{"compound": "amorphous In-Ga-Zn oxide (In:Ga:Zn = 4:1:1)", "system": "H atom (of a hydroxyl; nearest O at 0.983 and 1.72 Å; its O has In at 2.19 Å (which has 6 O), In at 2.20 Å (6 O)) at interstitial H (charge +1; as a hydroxyl; nearest metals In at 2.4 Å, In at 2.8 Å, In at 2.8 Å, In at 2.9 Å and Ga at 3.0 Å)", "method": "LAK on r2SCAN geometries", "remark": "such values missed their lab check, which had only other elements; a learned potential made the glass", "quadrupole coupling C_Q of ²H [MHz]": 0.239, "field-gradient asymmetry η": 0.09}
{"compound": "amorphous In-Ga-O with In:Ga = 1:2", "system": "H atom (neighbours Ga at 1.68 Å (which has 4 O), Ga at 1.80 Å (4 O); nearest O at 2.34 and 2.43 Å) at an O vacancy holding one H (charge -1; as H on metal; the missing O was bonded to 4 Ga; nearest metals Ga at 1.7 Å, Ga at 2.0 Å, Ga at 2.2 Å, Ga at 2.2 Å and Ga at 3.3 Å)", "method": "LAK on r2SCAN geometries", "remark": "such values missed their lab check, which had only other elements; a learned potential made the glass; it may ionize in a larger cell; metals trap two of the electrons, and in HSE06 such forms are almost never as stable as charge +1", "quadrupole coupling C_Q of ²H [MHz]": -0.045, "field-gradient asymmetry η": 0.85}
{"compound": "low-density a-InGaZnO4 model with ρ = 5.24 g·cm⁻³", "system": "H atom (neighbours Ga at 1.62 Å (which has 3 O), In at 2.31 Å (5 O); nearest O at 2.78 and 2.79 Å) at an O vacancy holding one H (charge -1; as H on metal; the missing O was bonded to 2 In and 1 Ga; nearest metals Ga at 1.8 Å, In at 2.2 Å, In at 2.5 Å, Ga at 3.2 Å and In at 3.5 Å)", "method": "r2SCAN", "remark": "such values missed their lab check, which had only other elements; a learned potential made the glass; metals trap two of the electrons, and in HSE06 such forms are almost never as stable as charge +1; includes a lasting rearrangement of the glass", "quadrupole coupling C_Q of ²H [MHz]": 0.065, "field-gradient asymmetry η": 0.05}
{"compound": "amorphous In-Zn-O with In:Zn = 1:5", "system": "H atom (neighbours In at 1.74 Å (which has 4 O), In at 2.35 Å (4 O); nearest O at 2.85 and 2.97 Å) at an O vacancy holding two H (charge 0; as two H on metals; the missing O was bonded to 3 In; nearest metals In at 2.0 Å, In at 2.3 Å, In at 2.8 Å, Zn at 3.5 Å and Zn at 3.6 Å)", "method": "LAK on r2SCAN geometries", "remark": "such values missed their lab check, which had only other elements; a learned potential made the glass", "quadrupole coupling C_Q of ²H [MHz]": 0.067, "field-gradient asymmetry η": 0.11}